DFT results

- charge-compensated Ba-doped tetragonal HfO$_2$ (P42/nmc) with Ba on 3.12% of cation sites and vacancies on 1.56% of O sites, epitaxial constraint: polar phase (111), biaxial strain -2%, orientation of lowest energy for this phase, 1 SQS, Hf$_{31}$BaO$_{63}$: r²SCAN+rVV10 (remark: the tetragonal cell is distorted, and is tetragonal only on average) average QTAIM atomic charge of Ba 1.54 e, average QTAIM atomic charge of Hf 2.73 e, average QTAIM atomic charge of O -1.37 e